{"compound": "hydroxylated monoclinic HfO2(001), with 7.6 bridging OH per nm²", "system": "reaction O-H* + AlMe2Cl → O-AlMeCl* + CH4 (first ligand exchange), 1.06 nm² cell", "method": "ωB97M-V//r²SCAN+rVV10", "remark": "r2SCAN+rVV10 missed its lab check on barriers", "activation barrier (from the adsorbed state) [eV]": 0.55, "transition-state energy (relative to the separated reactants) [eV]": -1.78, "reverse barrier (from the adsorbed products) [eV]": 2.45}
{"compound": "β-Si3N4(0001) with 6.0 OH and 6.0 NH per nm²", "system": "reaction O-H* + Ru(EtCp)(dmpd) → O-Ru(dmpd)* + EtCpH (Ru(EtCp)(dmpd) = (2,4-dimethylpentadienyl)(ethylcyclopentadienyl)ruthenium), 1.50 nm² cell", "method": "HSE06-D3(BJ)//r²SCAN+rVV10", "remark": "r2SCAN+rVV10 missed its lab check on barriers; the slab has a lower form", "activation barrier (from the adsorbed state) [eV]": 1.89, "transition-state energy (relative to the separated reactants) [eV]": 0.84}
{"compound": "otherwise H-covered Ge(001)-2×1 under +1.5% in-plane strain", "system": "reaction Cl* + H* → HCl(g) (recombinative desorption; both atoms leave one Ge atom) with both atoms from the first of two neighbouring top atoms that aren't dimerised (GeH-Cl and GeH-H), 2.64 nm² cell", "method": "ωB97M-V//r²SCAN+rVV10 with a CCSD(T) cluster correction", "remark": "r2SCAN+rVV10 missed its lab check on barriers", "activation barrier [eV]": 2.19, "reverse barrier (from the adsorbed products) [eV]": 0.74}
{"compound": "bare (110) face of molybdenum", "system": "reaction MoO2Cl2 → MoO2Cl2* (between the inhibitors) at a full inhibitor layer of ethanol (bound by EtOH → C2H5O* + ½ H2; 5.9 per nm²), 1.54 nm² cell", "method": "r²SCAN+rVV10", "remark": "not checked against measurements; the adsorbed precursor is ionized, so this holds only at about one per cell; the inhibitors move aside, over an unknown barrier; the top may be a constrained point on the way into the layer", "activation barrier (from the adsorbed state) [eV]": 0.30}
{"compound": "clean GaN(0001)-2×2 with Ga adatoms", "system": "reaction PH3(g) → PH2* + H* (dissociative adsorption; PH2 goes to the Ga rest atom and H to the Ga adatom) at an adatom and the nearest rest atom (bare Ga and bare Ga), 1.05 nm² cell", "method": "r²SCAN+rVV10", "remark": "this method missed its lab check on barriers", "activation barrier (from the adsorbed state) [eV]": 0.72, "transition-state energy (relative to the separated reactants) [eV]": -0.58, "reverse barrier [eV]": 1.08}
{"compound": "hydroxylated m-ZrO2(-111) surface (4.5 bridging OH/nm²)", "system": "reaction O-H* + MoCl5 → O-MoCl4* + HCl at a full inhibitor layer of acetylacetone (enol) (bound by Hacac + OH* → C5H7O2* + H2O; 3.0 per nm²), 1.33 nm² cell", "method": "HSE06-D3(BJ)//r²SCAN+rVV10", "remark": "not checked against measurements; an unconfirmed saddle; the adsorbed precursor is ionized, so this holds only at about one per cell", "activation barrier (from the adsorbed state) [eV]": 1.71}
{"compound": "a-MgAl2O4", "system": "reaction Mg-O + H2O → Mg-OH + H-O of one molecule with one Mg-O bond, at one 2.14 Å bond picked for a low product, with the attacked Mg bonded to 5 O, and the leaving O to 2 Al and 2 Mg at angles of 106°, 116° and 130° to the bond", "method": "PBE0-D3(BJ) on r²SCAN+rVV10 geometries", "remark": "barely checked against measurements; a learned potential made the glass; other bonds change too; probably about 0.2 eV too low, to judge by coupled cluster on molecules; the search is unsure in glasses with a metal", "activation barrier (from the molecule's lowest state beside the bond) [eV]": 0.48}
{"compound": "hydroxylated α-Al2O3 substrate, (0001) face, bridging OH site density 15.3 nm⁻²", "system": "reaction O-H* + AlH3(NEtMe2) → O-AlH2(NEtMe2)* + H2 (first ligand exchange), 1.37 nm² cell", "method": "r²SCAN+rVV10", "remark": "this method missed its lab check on barriers", "activation barrier (from the adsorbed state) [eV]": 0.66, "transition-state energy (relative to the separated reactants) [eV]": -0.47, "reverse barrier (from the adsorbed products) [eV]": 0.93}
{"compound": "Si(100)-(2×1):F with one F on each dimer atom", "system": "etch step (*Si)2GeF2 → the surface without it + GeF2(g) (GeF2 leaving; once the site has reacted with 1 F2; Ge in place of the reacting Si atom), 1.18 nm² cell", "method": "RPBE//r²SCAN+rVV10", "remark": "r2SCAN+rVV10 missed its lab check on barriers", "activation barrier [eV]": 1.59, "reverse barrier (from the adsorbed products) [eV]": 0.33, "overall barrier (largest rise from any state to a later one, desorption included) [eV]": 1.59}
{"compound": "Cu(100), with half a layer of Cl in fourfold hollows (c(2×2))", "system": "reaction SiMe3(NMe2) → C5H14NSi* + H* (by C-H scission, with the H going to the surface's Cl; SiMe3(NMe2) = (dimethylamino)trimethylsilane), 1.01 nm² cell", "method": "optB88-vdW//r²SCAN+rVV10", "remark": "r2SCAN+rVV10 missed its lab check on barriers", "activation barrier (from the adsorbed state) [eV]": 1.89, "transition-state energy (relative to the separated reactants) [eV]": 1.13}
{"compound": "dried a-SiO2 with strained, exposed Si sites and 1.4 free OH/nm²", "system": "reaction BCl3 → BCl2* + Cl*, 1.45 nm² cell", "method": "HSE06-D3(BJ)//r²SCAN+rVV10", "remark": "r2SCAN+rVV10 missed its lab check on barriers; one patch of a glass that a learned potential made; the slab has a lower form", "activation barrier (from the adsorbed state) [eV]": 0.37, "transition-state energy (relative to the separated reactants) [eV]": -0.29}
{"compound": "bare Ru(0001)", "system": "reaction SiMe2(nBu)(NMe2) → C8H20NSi* + H* (by C-H scission; SiMe2(nBu)(NMe2) = butyl(dimethylamino)dimethylsilane), 1.01 nm² cell", "method": "rev-vdW-DF2//r²SCAN+rVV10", "remark": "r2SCAN+rVV10 missed its lab check on barriers; crowded by its periodic images", "activation barrier (from the adsorbed state) [eV]": 0.32, "transition-state energy (relative to the separated reactants) [eV]": -1.09}
{"compound": "otherwise H-terminated Si(001)-(2×1)", "system": "reaction SnH4(g) → SnH3* + H* (dissociative adsorption) at the two atoms of one dimer (bare Ge and bare Ge), 2.36 nm² cell", "method": "rev-vdW-DF2//r²SCAN+rVV10", "remark": "r2SCAN+rVV10 missed its lab check on barriers", "activation barrier (from the adsorbed state) [eV]": 0.19, "transition-state energy (relative to the separated reactants) [eV]": -0.23, "reverse barrier [eV]": 1.64}
{"compound": "wurtzite CoO(0001) with 5.7 bridging OH per nm² (a model of cobalt's native oxide)", "system": "reaction Mo(CO)6 → Mo(CO)5* + CO, 1.40 nm² cell", "method": "rev-vdW-DF2//r²SCAN+rVV10", "remark": "r2SCAN+rVV10 missed its lab check on barriers; this method nearly closes the oxide's gap", "activation barrier (from the adsorbed state) [eV]": 0.77, "transition-state energy (relative to the separated reactants) [eV]": 0.39}
{"compound": "Nb(110) with 0.8 F per nm² on its terrace", "system": "etch step *NbOF2 + *F → NbOF3(g) (the Nb is an adatom, and takes F from the terrace), 1.23 nm² cell", "method": "r²SCAN+rVV10", "remark": "not checked against measurements; its electronic state is in doubt; the saddle may be that of another motion", "activation barrier [eV]": 0.56, "overall barrier (largest rise from any state to a later one, desorption included) [eV]": 3.88}
{"compound": "bare Rh(111)", "system": "reaction F* + BF2* → BF3 (ligand's removal by a reducing agent's fragment; following BF3 → BF2* + F*; the grafted B is bonded to two Rh of the surface), 0.99 nm² cell", "method": "rev-vdW-DF2//r²SCAN+rVV10", "remark": "not checked against measurements; its electronic state is in doubt; r2SCAN+rVV10's magnetism here may be an artefact", "activation barrier [eV]": 0.08, "reverse barrier (from the adsorbed products) [eV]": 1.04, "overall barrier (largest rise from any state to a later one, desorption included) [eV]": 0.18}